DFT results

According to r2SCAN+rVV10, the (10-10) surface of Ca3NiAl3Si2 [P-62m] (11.8 Å film) has a work function Φ of 3.07 eV.
At the HSE level, Cl replacing N in V4N2PAs [P-6m2] (1/8 substitution) shows a density of states N(E) averaged over approximately E_F ± 0.4 eV of 0.391 states/eV per atom.
At the r²SCAN level, a neutral Li interstitial in Li2MgTiO4 [I-4m2] (40-site supercell) shows a maximum host-atom displacement of 0.629 Å.
At the r2SCAN+SOC level, GdInS2 [R-3m] shows a maximum atom-resolved spin moment of 6.738 μB and a largest magnitude of the atomic orbital moment μ_L of 0.002 μB.
At the MACE-MPA-0 (machine-learned potential) level, Sb replacing S (3-fold site) in Tl2Cu2ZrS4 [P-1] (1/12 substitution) shows a substitutional energy of 1.94 eV.
At the r²SCAN level, the (100) surface of CaMnFeSi2 [I-4m2] (slab thickness = 7.7 Å) shows a γ_surf of 1.56 J/m2.
At the HSE12s+SOC level, the (110) surface of ordered Ta2W0.5Mo0.5 [P4/mmm] (slab thickness = 4.5 Å) (remark: doubtful: it includes the strain energy of another functional's geometry) shows a γ_surf of 2.97 J/m2.
According to AM05, the (100) surface of Sr2Ag2Ga [C2/c] (slab thickness = 20.0 Å) has a density of states N(E) averaged over approximately E_F ± 0.2 eV of 0.589 states/eV per atom.